near-interface N_O plus F in an a-HfO₂/a-In₂O₃ stack, within non-crystalline In₂O₃, 5.5 Å from interface no. 1 | hybrid DFT (HSE06) (remark: one site in one model; one charge is only metastable; the glass itself may hold the carrier; includes a wider rearrangement of the stack; an unsure charge correction; its depth differs with its charge; this method missed its lab check) | transition level above valence band of amorphous In2O3 (+6/+5): 2.91 eV